- YTa3S6 (space group P6322): HSE06 calculated electronic band gap 0.9 eV
- Ag2ZnSiTe4 (space group I-42m), temperature: 600, bands: hse06, carriers: holes, doping: 19: strained cells' levels (r²SCAN, without spin-orbit coupling) hole deformation potential Ξh 2.6 eV
- ZnRh2Se4(100) (space group No. 227), alternative termination: r²SCAN+rVV10 (remark: may be polar) γ_surf 1.0 J/m2
- antipovite (Cu5O2(PO4)2): HSE06, on the structure from r²SCAN+U, of the electrons alone, at long wavelengths birefringence δ 0.182, refractive index n 1.874
- Se5S (space group No. 5): HSEsol heat of formation 0.0 eV atom⁻¹
- HgZn2BeSe4 (space group No. 121), carriers: electrons: PBEsol, with the gap widened to HSE06's optical dielectric constant ε∞ with the gap opened to match HSE06 6.8, total (electronic + ionic) dielectric constant with the gap shifted to that of HSE06 11.0
- Hf2ZrO3 (space group No. 189): r²SCAN total magnetic moment per atom 0.0 Bohr magnetons per atom
- CuFe2PtO4 (space group No. 166): Meep, on r²SCAN+U extinction ratio of the wire grid at 365 nm 19.9 dB, transmittance of the wire-grid polariser at a wavelength of 365 nm 67 %
- Ca2Ta2O6F(111) (space group No. 227): r²SCAN+rVV10 (remark: perhaps lowered by a distortion) γ_surf 1.0 J/m2
- Cs2CdSn(103) (space group No. 84): r²SCAN+rVV10 γ_surf 0.4 J/m2
- CdSbAs (space group Pna21), temperature: 900, bands: hse06, carriers: electrons, doping: 19: strained cells' stresses (r²SCAN) longitudinal modulus used as AMSET input 68 GPa
- AgZnSi3AsP4 (space group No. 1), temperature: 300, grain: 50: HSE06 maximum directional lattice thermal conductivity κ_lat at T = 300 K (BTE with HSE06 force constants) 11.66 W m-1 K-1, directionally averaged lattice thermal conductivity κL of the isotopically pure crystal at 300 K from the HSE06 phonon BTE 11.21 W m-1 K-1, HSE06-BTE ratio of four-phonon to total scattering for heat-conducting modes at T = 300 K 6.4 %, mean free path above which phonons carry half of the heat at 300 K (Boltzmann transport, HSE06) 377.3 nm, 300 K lattice thermal conductivity (LTC) along a from the Peierls–Boltzmann equation using HSE06 10.67 W m-1 K-1, κ_lat along the b axis at 300 K from the phonon Boltzmann equation in HSE06 11.55 W m-1 K-1
- Ti4Ta5O (space group No. 71): r²SCAN heat of formation -0.5 eV atom⁻¹
- C2O2F6 (space group C2): HSE06 calculated minimum direct energy gap 7.61 eV
- FeNi3B2(101) (space group No. 42): r²SCAN γ_surf 2.5 J/m2
- InGaF6 (space group No. 225): HSE06 calculated electronic band gap 6.6 eV
- MgSb2O4 (space group P42/mbc), temperature: 900, bands: hse06, carriers: electrons, doping: 19: perturbation theory (r²SCAN) high-frequency dielectric constant used as input to AMSET 4.2
- Be4TeO7 (space group F-43m): r²SCAN G 122 GPa, E-modulus 305 GPa
- CaPdSi3 (space group I4mm), (110) surface: PBEsol γ_surf 1.1 J/m2
- KSc2InS4 (space group No. 10): r²SCAN total magnetic moment per atom 0.0 Bohr magnetons per atom
- BiAs (space group No. 160): r²SCAN+D4 G 25 GPa, E-modulus 64 GPa
- AuSiP (space group No. 186): r²SCAN total magnetic moment per atom 0.0 Bohr magnetons per atom
- Sr2LaY2Se4I2 (space group I4mm): r²SCAN+rVV10, from the optical spectrum ωp,intra 2.86 eV
- Pt2Te3(0001) (space group No. 166): r²SCAN+rVV10 vacuum work function 4.7 eV
- LiCo2Si(210) (space group No. 225), NM calculation: r²SCAN vacuum work function 3.8 eV
- K2NaAlH6 (space group Fm-3m): r²SCAN+rVV10 total magnetic moment per atom 0.0 Bohr magnetons per atom
- MnGe2O6 (space group No. 136), temperature: 300, grain: 20: Boltzmann equation in r²SCAN r2SCAN BTE mode-averaged phonon linewidth normalized by frequency at 300 K 0.82 %, Wigner coherence term as a fraction of the total lattice thermal conductivity at 300 K (r2SCAN, Boltzmann transport) 1.45 %
- Ti3O2N2 (space group Cmmm): r²SCAN density 4.67 g cm⁻³, formation energy ΔEcp relative to the most competing phases 101 meV per atom, cohesive energy 6.62 eV atom⁻¹, DOS at EF 0.44 per eV per atom
- MgZn4Te5 (space group No. 82): HSEsol (remark: without LO-TO splitting) highest-frequency Γ mode without LO–TO splitting 259 cm^-1
- CrFeB8 (space group No. 14): r²SCAN total magnetic moment per atom 0.0 Bohr magnetons per atom
- SrZn2N2 (space group No. 164), gap: HSE06, wavelength: 193, period: 100, width: 30, height: 150: Meep, on r²SCAN with the gap of HSE06 extinction ratio of the wire grid at 193 nm 31.9 dB, transmittance of the wire-grid polariser at a wavelength of 193 nm 28 %
- Li2CrF4 (space group C2/m): r²SCAN+U (remark: the magnetic order is undecided) total magnetic moment per atom 0.6 Bohr magnetons per atom